| formula | case | method | remark | energy relative to the monoclinic film [meV per formula unit] |
|---|---|---|---|---|
| Si-substituted HfO2 with the tetragonal P42/nmc structure and an Si cation fraction of 6.25% | polar-phase (001) in-plane lattice, ε_∥ = +2%, this phase in its lowest-energy epitaxial orientation, single quasirandom Hf30Si2O64 supercell | r2SCAN | the same calculation in r2SCAN+rVV10 missed its lab check; the tetragonal cell is distorted, and is tetragonal only on average | 53.7 |
| antipolar o-Hf0.5Zr0.5O2 (Pbca) with Si substituted at 6.25% of the cation sites | polar-phase (001) in-plane lattice, ε_∥ = +2%, this phase in its lowest-energy epitaxial orientation, single quasirandom Hf15Zr15Si2O64 supercell | r2SCAN | not checked against measurements | 118.0 |